Within r²SCAN, Pb2TeS in #123 (same cell size and shape as In2TeS) is found to have an average nearest-neighbor distance of 2.979 Å and a Pb-site bond length averaged over the 6 nearest neighbours of 2.986 Å.

In4Ga2Sb3As3 in #115 was studied in SG4, where its atomic volume equals 29.3 Å3/atom.

Within r²SCAN, Sr2MgTe3 in #164 (ordered P3m1 structure with 33% unlike-atom pairs) is found to have an atomic volume of 33.7 Å3/atom.

Within PBEsol, chalcopyrite cadmium tin phosphide in #122 (+3% biaxial strain parallel to (001)) is found to have a strain energy of 9.378 meV atom⁻¹ and a half-trace of the in-plane stress tensor (compression negative) of 2.227 GPa.

Within HSE06+D3, C28H10F8S4 in #14 is found to have a calculated lowest direct bandgap of 2.478 eV.

Within r²SCAN, Ca3V2O8 in C2/m (-2.25% uniaxial strain along [010]) (remark: doubtful) is found to have a harmonic mean of the directional hole effective masses of 2.632 m_e.

Within PET-OMat-S+D3(BJ) (machine-learned potential), Ac4SiGeI4 in #10 (-1.2% biaxial strain parallel to (001)) is found to have a half-trace of the in-plane stress tensor (compression negative) of -0.653 GPa.

Within r²SCAN, Sc4SbS3 in #25 is found to have a density of 4.107 g/cm³, an average nearest-neighbor distance of 2.663 Å, an a-axis lattice constant of 3.767 Å, a unit cell dimension b of 6.477 Å, a c of 6.591 Å and a S-site bond length averaged over the 6 nearest neighbours of 2.690 Å.